At the HISS level, a-In-Zn-O (In:Zn = 1:2) containing an Cl_i defect (site where the -1 charge state is a chloride anion, Cl coordinated to three Zn atoms at 2.33, 2.51 and 2.66 Å, E_F at the conduction band edge, with respect to 1/2 Cl₂) (remark: a learned potential made the glass; not checked against measurements; one site in one model; includes a lasting rearrangement of the glass) shows a formation energy (charge -1) of -1.71 eV. According to harmonic transition-state theory on RPBE//rev-vdW-DF2, Nb(CH₃)₃Cl₂(ads) → Nb(CH₂)(CH₃)₂Cl₂(ads) + H(ads) on Si-terminated NbSi₂(101̄2), CH₃-precovered at 6.5 nm⁻² (supercell area of 1.53 nm²) (remark: the surface itself rearranges; the barrier may be far too high, as the path may not begin at the reactant's lowest pose; the saddle has no imaginary mode on a rigid slab; the layer rearranges into a higher form than its reference, and a lower one may exist; may include a further rebuilding of the surface; may be too fast, as any rise to the separated fragments isn't counted; the reactant is unbound in this method, so this means little) has a log10 of the forward rate constant in s⁻¹ (200 °C) of -25.9, a log10 of the forward rate constant in s⁻¹ (300 °C) of -20.1 and a log10 of the forward rate constant in s⁻¹ (400 °C) of -16.0. According to r2SCAN on HSE06 geometries, Nb on Ga's site in beta-Ga2O3 in C2/m (charge +1, spin 1/2, on the Ga site with 6 O at a mean 2.00 Å, about Cs symmetry, nucleus: O with 2 Ga at 1.88 Å and 1 Nb at 1.97 Å, 1.97 Å from the atom with the most spin) has a quadrupole coupling eQVzz/h of ¹⁷O of 4.11 MHz and a net spin on the atom (in its Voronoi cell) of -0.003 electrons. At the r2SCAN ΔSCF level, an Al atom (bonded to 8 Ti at 2.69 to 3.12 Å, 1 Hf at 2.79 Å and 1 La at 3.18 Å; bonded to the added La; in the electrode's outer plane) at La on Hf's site (2.7 Å into the amorphous HfO2 from the electrode's outer plane) in a stack of amorphous HfO2 between Ti3AlC(001) electrodes (remark: atoms' shifts narrowly missed their lab check; one small model of the interface; the stack's own moments are left out) shows a core-level Al 2p binding energy (from the Fermi level, calibrated to one measured line) of 71.57 eV. At the optB88-vdW on rev-vdW-DF2 geometries level, an ordered monolayer of the phosphonic acid C8H19O3P (R-PO(OH)2 → RPO3H* + ½ H2, R = octyl) on clean ruthenium (101̄0) surface (3.49 × 10¹⁴ molecules/cm², 2 per cell) (remark: not checked against measurements; noisy by about 0.05 eV) shows a work function of the uncoated surface of 5.04 eV. At the r2SCAN+rVV10 level, the Ir(111)/Pca2_1-Hf₀.₅Zr₀.₅O₂(111)/Ir(111) junction in short circuit (6 cation planes thick, ordered alloy, fcc Ir strained to fit the film, abrupt single-domain model, polarization counted from cubic fluorite, with 1 O added for each outermost cation at its top interface, polarized away from the top interface, at the interface that the polarization points toward) (remark: not checked against measurements) shows an areal density of contacts from the film's Hf to the electrode's Ir of 13.3 per nm², a shortest length of contacts from the film's Hf to the electrode's Ir of 2.99 Å and a mean length of contacts from the film's Hf to the electrode's Ir of 3.33 Å. At the r2SCAN+rVV10 on rev-vdW-DF2 geometries level, an ordered monolayer of the carboxylic acid C12H25NO2 (R-COOH → RCOO* + ½ H2, R = 11-aminoundecyl) on clean TiN(100) surface (3.74 × 10¹⁴ molecules/cm², 1 per cell) (remark: this kind of calculation missed its lab check; such changes were mostly too negative) shows a change in work function on coating of -0.22 eV. According to r²SCAN, a free-standing 4.01 nm thick (110) film of RuAl in Pm-3m (19 atomic layers, 300 K, current along [001], by projection on atomic spheres) (remark: a slightly lower magnetic state may exist) has a share of the ballistic conductance (layer 1 from the top, Al/Ru) of 6.3 %, a share of the ballistic conductance (layer 2 from the top, Al/Ru) of 5.0 %, a share of the ballistic conductance (layer 3 from the top, Al/Ru) of 4.7 %, a share of the ballistic conductance (layer 4 from the top, Al/Ru) of 5.1 %, a share of the ballistic conductance (layer 5 from the top, Al/Ru) of 5.2 % and a share of the ballistic conductance (layer 6 from the top, Al/Ru) of 5.3 %. According to LDA + Landauer transport, the Ru-doped Σ7 (321)[1̄11] symmetric tilt grain boundary of fcc Cu (substitutional at Cu site, 1.05 solute atoms/nm²) (remark: the same calculation in r2SCAN missed its lab check on pure metals' clean boundaries; what a magnetic solute adds depends strongly on the functional; the functionals differ on the solute's moment; may not be converged; its magnetic state is unsure) has a specific resistance of one spin channel alone (spin up) of 0.648 fΩ m² and a specific resistance of one spin channel alone (spin down) of 0.648 fΩ m². According to PBEsol on HSE06 geometries, Cl on O's site next to Ge on Al's site in α-Al2O3 in R-3c (charge +1, spin 1/2, about C1 symmetry, nucleus: Al with 5 O at 1.77 to 2.02 Å and 1 Cl at 2.12 Å, 4.07 Å from the atom with the most spin) (remark: this charge is never the stable one; the isotropic part lacks core polarization) has an isotropic ²⁷Al hyperfine coupling a of 6.23 MHz and an axial ²⁷Al hyperfine coupling b (A∥ = a + 2b) of 0.56 MHz. According to harmonic transition-state theory on rev-vdW-DF2, the reaction of adsorbed cyclo[CCCH₂CH₂CCCHCH] with adsorbed O to adsorbed cyclo[CCCH₂CHCCCHCH] and OH on Ir(100) (remark: this method missed its lab check on barriers) has a log10 of the forward rate constant in s⁻¹ (200 °C, per site at unit coverages) of 2.5, a log10 of the forward rate constant in s⁻¹ (300 °C, per site at unit coverages) of 4.3, a log10 of the forward rate constant in s⁻¹ (400 °C, per site at unit coverages) of 5.6 and a log10 of the backward rate constant in s⁻¹ (300 °C, per site at unit coverages) of 3.5. According to HSE06, an O vacancy near the interface of orthorhombic Hf0.5Zr0.5O2(100) on amorphous Al2O3 (1.9 Å into the amorphous Al2O3 from interface 2, at a site bonded to 3 Al) (remark: one site in one model; not converged with the cell's size; a lower structure may be missing; this method missed its lab check) has an effective correlation energy U (charge +1) of -1.66 eV. At the r2SCAN+rVV10//rev-vdW-DF2 level, the reaction Al(CH3CH(CH2)CH3)2(N(CH3)2)* → Al(CH3CH(CH2)CH3)2* + N(CH3)2* on Al-terminated D023-ZrAl3(110) (remark: the same calculation in rev-vdW-DF2 missed its lab check) shows an activation barrier from the adsorbed reactant of 0.48 eV and an energy of the transition state relative to the gas-phase reactant of -1.66 eV. According to HSE06-D3//r2SCAN+rVV10, Ta(NMe2)5 adsorbed on hydroxylated wurtzite ZnO(0001), with 5.6 bridging OH per nm² (adsorbed without dissociation, 0.92/nm²) (remark: not checked against measurements; the slab has an unscreened polarization field; a bond of the surface opens) has an adsorption energy (negative if bound) of -2.29 eV. At the r²SCAN level, a Zn atom (bonded to 4 O; 3.46 Å from the defect) at interstitial H (charge -1; as a hydroxyl; nearest metals Ga at 2.4 Å, Zn at 2.6 Å, Zn at 2.7 Å, Zn at 2.8 Å and Zn at 2.8 Å) in amorphous Ga-Zn-O with Ga:Zn = 1:5 (remark: such values missed their lab check; a learned potential made the glass; metals trap two of the electrons, and in HSE06 such forms are almost never as stable as charge +1; includes a lasting rearrangement of the glass) shows a quadrupole coupling C_Q of ⁶⁷Zn of -17.6 MHz and a field-gradient asymmetry η of 0.10. At the DD-PBE0 level, F_O in a-InGaZnO₄ (cooling rate 270 K/ps) (on the oxygen site formerly bound to gallium at 1.84 Å, zinc at 1.98 and 2.15 Å and indium at 2.20 Å) (remark: a learned potential made the glass; not checked against measurements; one site in one model) shows a Fermi level, counted upwards from the conduction band minimum, at which the ion takes two electrons and parts into a neutral O vacancy and a distant ion (charge +1) of 0.11 eV. According to CCSD(T)//ωB97X-D3(BJ), the gas-phase reaction RuOF₄ + HI → RuOF₃I + HF (remark: the same calculation in ωB97M-V missed its lab check on transition metals' reaction enthalpies) has a reaction enthalpy at 298 K of -91.1 kJ/mol. According to r2SCAN with HSE06 band edges, palladium substituting for lanthanum in rhombohedral perovskite lanthanum aluminate (remark: less sure for a partly filled d or f shell; r2SCAN misplaces the host's 4f levels; the host's gap may be too narrow) has a transition level above valence band (+1/0) of 1.02 eV, a transition level below conduction band (+1/0) of 4.30 eV, a transition level above valence band (0/-1) of 1.89 eV, a transition level below conduction band (0/-1) of 3.43 eV, a transition level above valence band (-1/-2) of 2.57 eV and a transition level below conduction band (-1/-2) of 2.75 eV. According to r2SCAN ΔSCF on r2SCAN+rVV10 geometries, an O atom (bonded to 2 Si of the surface; O-surface Si 1.65 to 1.67 Å) of reacted RuO4 (split into ORu (on Si) and 3 × O (on Si)) on Si(100)(2×1) with 0.5 ML NH₂ and 0.5 ML H paired on each dimer, with NH₂ confined to one side of the row (coverage = 0.85/nm2) (remark: not checked against measurements; other products may be lower) has a core-level O 1s binding-energy shift (relative to O bonded to Ru in gaseous RuO4) of -3.89 eV, an initial-state part of the O 1s shift (relative to O bonded to Ru in gaseous RuO4) of -2.67 eV and a final-state (screening) part of the O 1s shift (relative to O bonded to Ru in gaseous RuO4) of -1.22 eV. At the r²SCAN level, Mo₂C (dimolybdenum carbide) in Pbcn (ζ-Fe₂N type, a < c < b, shear system (010)[100] with the other five stress components relaxed) (remark: past the first instability in r2SCAN) shows a distance between the Mo-C neighbours that the load stretches most (at 17.5% shear strain) of 2.278 Å, a distance between the Mo-C neighbours that the load stretches most (at 21% shear strain) of 2.327 Å, a distance between the Mo-C neighbours that the load stretches most (at 24.5% shear strain) of 2.359 Å and a distance between the Mo-C neighbours that the load stretches most (at 28% shear strain) of 2.361 Å. According to r2SCAN+rVV10 on rev-vdW-DF2 geometries, an ordered monolayer of the carboxylic acid C7H5F9O2 (R-COOH → RCOO* + ½ H2, R = 1H,1H,2H,2H-perfluorohexyl) on clean tantalum (110) surface (2.61 × 10¹⁴ molecules/cm², 1 per cell) (remark: not checked against measurements; a carboxylate has bent over, and binds through its carbon too) has a reaction energy per molecule (from the uncoated surface and the gas, negative if favourable) of -4.35 eV. At the optB88-vdW//rev-vdW-DF2 level, the elementary step CH₃* → CH₂* + H* on the Al/Cu-terminated η2-CuAl(001) surface, with cell axes ordered b < c < a (remark: not checked against measurements) shows a reaction energy (each species adsorbed separately) of 0.37 eV. According to r2SCAN on HSE06 geometries, a vacant hafnium site adjacent to tungsten substituting for hafnium in ordered Hf₀.₅Zr₀.₅O₂ in Pc (polar orthorhombic phase, Hf and Zr in alternate (001) planes, charge -3, spin 1/2, about C1 symmetry, nucleus: W with 7 O at 1.82 to 2.32 Å, part of the defect and with the most spin) (remark: transition-metal guests' couplings missed their lab check; the orbital term is left out, and may be large; the isotropic part lacks core polarization; in a test radical the isotropic part was over 25% off the all-electron value) has an axial ¹⁸³W hyperfine coupling b (A∥ = a + 2b) of 29.3 MHz. According to r2SCAN+rVV10, the reaction O-H* + Cu(hfac)2 → O-Cu(hfac)* + Hhfac (first ligand exchange) on hydroxylated monoclinic-phase HfO₂ (1̄11), OH site density 2.3 per nm² terminal plus 2.3 per nm² bridging (1.31 nm² supercell) (remark: not checked against measurements; a bond of the adsorbed molecule has already changed) has an adsorption energy before reaction (negative if bound) of -2.68 eV. At the B3LYP-D4/C-PCM level, the first transition state for Si-O bond breaking in aqueous etching of SiO₂ (cluster model Si(OSiH₃)₃-OH, H2O attack assisted by H₂SO₄) (3 further explicit waters, etchant at 1 mol/L, its parts already together, associative path; at this point: Si-O forms and H transfer) shows a Si-O distance (bond to the leaving group) of 1.744 Å, a magnitude of the imaginary frequency of 139 cm-1, a Si-O distance (forming bond) of 2.318 Å and an angle between the forming bond and the bond to the leaving group of 177 degrees. At the r²SCAN level, an In atom (bonded to 5 O; 3.86 Å from the defect) at an O vacancy holding one H (charge +1; as H on metal; the missing O was bonded to 4 In; nearest metals In at 2.2 Å, In at 2.3 Å, In at 2.3 Å, In at 2.6 Å and In at 3.9 Å) in In₂O₃ in the amorphous phase (remark: not checked against measurements; a learned potential made the glass; without the cell's charged background, about 0.2 eV higher per unit of positive charge; with the core hole its sign may differ) shows an initial-state In 1s binding-energy shift (relative to its element's mean in the defect-free film) of 0.18 eV and an initial-state In 1s binding-energy shift (relative to the same atom without the defect) of 0.07 eV. According to r²SCAN, an O atom (bonded to 3 Ga; 2.37 Å from the defect) at an O vacancy with one H 2.3 Å away (charge -1; as H on metal; the missing O was bonded to 2 Ga and 1 Zn; the metals nearest to the vacant site are Zn at 1.2 Å, Ga at 1.7 Å, Ga at 2.5 Å, Ga at 3.0 Å and Ga at 3.1 Å) in amorphous Ga-Zn-O with Ga:Zn = 2:1 (remark: not checked against measurements; a learned potential made the glass; metals trap two of the electrons; without the cell's charged background, about 0.2 eV higher per unit of positive charge; with the core hole its sign may differ) has an initial-state O 1s binding-energy shift (relative to its element's mean in the defect-free film) of 0.24 eV and an initial-state O 1s binding-energy shift (relative to the same atom without the defect) of -0.22 eV. At the RPBE//rev-vdW-DF2 level, the reaction Ti(CH3)Cp2* → Ti(CH3)(Cp)* + (Cp)* on Si/Ti-terminated C54-TiSi2(131) (axes a < b < c) (remark: an adsorbate's ring lies on the surface, and has nearly left its metal) shows an activation barrier from the adsorbed reactant of 0.08 eV. According to HSE06-D3(BJ)//r2SCAN+rVV10 with a ωB97M-V cluster correction, the etch step (*Ge)GeCl3 + Cl(g) → *Ge• + GeCl4(g) (Cl• breaking the last Ge-Ge back bond; once the site has reacted with 2 HCl) on Ge(111), with one H on each top Ge atom (1.25 nm² cell) (remark: not checked against measurements; without the halogen atom's spin-orbit coupling) has an adsorption energy before reaction (negative if bound) of -0.24 eV. At the transition-state theory with Eckart tunneling on PBE0-D3(BJ)//ωB97X-D3(BJ) level, the gas-phase reaction Nb(NH₂)₂Cl₃ + NH₃ → Nb(NH₂)₃Cl₂ + HCl (remark: the same calculation in ωB97M-V missed its lab check on rates) shows a log10 of the rate constant in cm³ molecule⁻¹ s⁻¹ (100 °C, high-pressure limit) of -18.3, a log10 of the rate constant in cm³ molecule⁻¹ s⁻¹ (200 °C, high-pressure limit) of -16.8, a log10 of the rate constant in cm³ molecule⁻¹ s⁻¹ (300 °C, high-pressure limit) of -16.1 and a log10 of the rate constant in cm³ molecule⁻¹ s⁻¹ (400 °C, high-pressure limit) of -15.7. According to r2SCAN+rVV10, tin substituting for sulfur in galena (lead sulfide) has a Bader charge of the Sn atom (defect charge +4) of 0.88 e, a Bader charge of the Sn atom (defect charge -1) of -0.51 e and a Bader charge of the Sn atom (defect charge -2) of -0.65 e. According to r2SCAN+rVV10, the band of the Mo-N stretch of N bonded to two C and Mo (mixed with the skeletal bend at Mo bonded to four N; the higher in wavenumber of 2 such; one mode per cell) at the reacting site after the step N-H* + Mo(NtBu)2(NMe2)2 → N-Mo(NtBu)2(NMe2)* + HNMe2 on (0001) surface of β-Si₃N₄ bearing 6.0 NH₂ and 6.0 NH per square nanometer (1.5 nm² surface cell) (remark: the product may have lower forms) has a mean length of the stretching bonds of 1.968 Å, a Cartesian force constant between the bond's two atoms (along the bond) of 17.6 eV/Å² and a share of the named motion in the band of 19 %.